α-quartz silicon dioxide, Na interstitial complexed with Sn on the Si site, charge 0, spin 1/2, about C1 symmetry, nucleus: Si with 4 O at 1.60 to 1.63 Å, 3.11 Å from the atom with the most spin; DD-PBE0 on HSE06 geometries; ∫(ρ↑ − ρ↓) dV over the atom's Voronoi cell -0.001 electrons
La₂O₃ in non-crystalline form, reaction La-O + NH3 → La-NH2 + H-O of one molecule with one La-O bond, one typical site with d(La–O) = 2.34 Å, CN(attacked La) = 7 O, CN(leaving O) = 4 La, ∠La–O–La = 96°, 102° and 102° to this bond; r2SCAN+rVV10 (remark: not checked against measurements; a learned potential made the glass; other bonds change too; the search is unsure in glasses with a metal); ΔE(free molecule + empty glass → pre-reaction complex) -0.22 eV
Mg₃CdTe₄ [P4̄3m], Zr on the Cd site, ordered phase of the alloy; HSE06 (remark: spin-orbit coupling matters here, and is left out; less sure for a partly filled d or f shell; the host's gap may be too narrow); E(+2/+1) - E_VBM 0.99 eV; E_CBM - E(+2/+1) 1.76 eV; E(+1/0) - E_VBM 1.93 eV; E_CBM - E(+1/0) 0.82 eV
post-reactive complex for PtH₂F₄ + BH₃ → PtH₃F₃ + BH₂F (ligand exchange, gas phase), singlet state; r2SCAN-D4//ωB97X-D3(BJ) (remark: not checked against measurements; strong spin-orbit coupling is left out); 298 K enthalpy referenced to the isolated reactants -255.8 kJ mol⁻¹
cubic indium sesquioxide, F interstitial complexed with Mo on the In site, charge 0, spin 1, on the In site with 6 O at a mean 2.19 Å, about C1 symmetry, nucleus: In with 6 O at 2.17 to 2.22 Å, 3.39 Å from the atom with the most spin; DD-PBE0 on HSE06 geometries (remark: the isotropic part lacks core polarization); isotropic hyperfine coupling constant a_iso for ¹¹⁵In 109 MHz; b(¹¹⁵In) (A∥ = a + 2b) 1.55 MHz
ZnO (zinc(II) oxide), vacancy on the O sublattice complexed with Ag on the Zn site, overall spin moment 1 μB when the defect charge is +2, 0 μB when it is +1; HSE06 + one-dimensional multiphonon theory (remark: one vibration describes it poorly; such values missed their lab check badly, and real capture can be far faster); direct multiphonon hole capture cross-section at room temperature, charge state +1 7.6e-20 cm²; direct multiphonon hole capture cross-section at 150 K, charge state +1 3.9e-22 cm²; direct multiphonon hole capture cross-section at 450 K, charge state +1 6.5e-19 cm²; hole capture coefficient C_p at room temperature by direct multiphonon capture, initial charge state +1 6.8e-13 cm³/s; local Arrhenius activation energy of the cross-section for capturing a hole at charge +1, near 300 K 0.16 eV
initially bare Cu(111), then modified (added H: 1.5 per nm²), recoil ejection of Cu from the surface, kick along the outward normal to the Cu atom, which has 9 Cu-Cu and 1 Cu-H bonds to the surface and lies 0.96 Å below the highest atom, 0.66 nm² cell at 0 K; r²SCAN (remark: this method missed its lab check on differences between elements' cohesive energies); energy to remove a neutral Cu atom to infinity without relaxation 4.82 eV
W (wolfram) [Pm3̄n], vacancy-mediated Os diffusion, on the W sublattice, in a pair with one W vacancy; PBEsol on r2SCAN geometries (remark: not checked against measurements); migration barrier in all three dimensions 3.46 eV; highest transition-state energy among the impurity hops, referenced to the ground-state impurity–vacancy complex 3.46 eV; solute–vacancy binding energy (positive = attractive) 0.19 eV
3C-carborundum [F4̄3m], C antisite on the Si site complexed with B on the Si site, 3C host, defect with charge 0 and Cs point-group symmetry; RPBE at r2SCAN's lattice; d_min(C–C) at the defect 1.583 Å; interatomic distance d_B–C from the defect B, averaged over 3 adjacent C atoms 1.651 Å
bilayer of HfSSe (S-Hf-Se from the bottom) on HfSSe (Se-Hf-S from the bottom) in AcB CaB stacking, sites labeled bottom to top, uppercase for anions and lowercase for cations; rev-vdW-DF2 (remark: not checked against measurements); valence band edge referenced to the upper vacuum level -5.905 eV; conduction band edge with respect to the vacuum level above the slab -5.256 eV
GaAs (gallium(III) arsenide), Ga antisite on the As site complexed with Be on the Ga site, charge -1, C3v symmetry, local vibrational mode: the highest of 2, 2-fold degenerate; HSE06 at r2SCAN's lattice; vibrational wavenumber in the harmonic approximation using a cell with 64 sites and a single k point 560 cm⁻¹
monoclinic zirconium oxide, Ga on the Zr site complexed with F on the O site, ground-state configuration in each charge state; HSE06 (remark: not checked against measurements); ε(0/-2) − E_VBM at ΔV/V = -1.5% (hydrostatic) 5.179 eV; ε(0/-2) − E_VBM at ΔV/V = +1.5% (hydrostatic) 4.922 eV; thermodynamic transition level ε(0/-2) relative to the valence band maximum under +2% biaxial strain in the (001) plane 4.757 eV; ε(0/-2) − E_VBM under [100] uniaxial stress at -1% strain 5.118 eV; ε(0/-2) − E_VBM under [100] uniaxial stress at +1% strain 4.966 eV